DFT results

Within AM05, Cu4 O1 S1 (P-43m, cubic) is found to have a volume of 15.6 Å³/atom.
Within MACE-MPA-0 (machine-learned potential), O6 Si2 Sn1 (C222, orthorhombic) is found to have a volume of 16.5 Å³/atom.